crystal & space group & theory & remark & bulk modulus [GPa] \\
\hline
Al3PBi2 & P3m1 & PET-OMAD-S (machine-learned potential) & - & 50 \\
HfTiGe2Te2 & P4mm & PBEsol & - & 102 \\
YCdCu & I4mm & HSE06 & - & 65 \\
Zr3WSi2 & Fmm2 & HSE06 & - & 166 \\
Cu3SbTeS3 & R3m & PBEsol & - & 67 \\
In2BiSbTe4 & P2/m & LDA & - & 43 \\
CoAl2 & P4/mmm & HSE12 & - & 142 \\
K2CrH5 & P4/mmm & PBEsol & not the ground state & 22 \\
Ga2AsP & Cm & PET-OMAD-S (machine-learned potential) & - & 70 \\
TiPtCu2 & Cmcm & EAM (force field) & - & 138 \\
ZrSn3Te8 & P2/m & rVV10 & - & 32 \\
V4AlC2P & P-6m2 & PET-OMAD-S (machine-learned potential) & - & 188 \\
CaLa2Se3 & P-3m1 & HSE06 & - & 63 \\
BaSr2Sc4O9 & R-3m & PBEsol & - & 128 \\
LaIrCuZn & R3m & r2SCAN & - & 91 \\
InScN2 & I-42d & PET-MAD-S 1.6+D3(BJ) (machine-learned potential) & - & 138 \\
Mg2ScAl3O8 & R-3m & PBEsol & - & 179 \\
Mg3Cu6Al2Ga & C2/m & r2SCAN & - & 102 \\
NaKSeO4 & I-4 & PBEsol & - & 24 \\
CaCu2SiO4 & I-42m & PBEsol+U+D4 & doubtful: it relaxed to a cell whose proportions differ from the given one's by over 8% & 110 \\
Cs2Na2Cd2Te3Se & C2 & PBEsol & - & 18 \\
NaICl6 & R-3 & PET-MAD-S 1.6+D3(BJ) (machine-learned potential) & - & 16 \\
ZnHg2SeTe2 & P3m1 & PET-OMat-S (machine-learned potential) & - & 38 \\
V2Cu & Fmmm & PBEsol & - & 186 \\